{"formula": "H interstitial defect in a low-density amorphous InGaZnO4 network (5.53 g cm⁻³)", "case": "number of atoms: 168, sample index: 2", "xc": "r2SCAN meta-GGA", "remark": "a learned potential made the glass; the activation energy is too high, to judge by measurements", "long-range migration barrier from the lowest-energy site, charge state +1 [eV]": 1.47}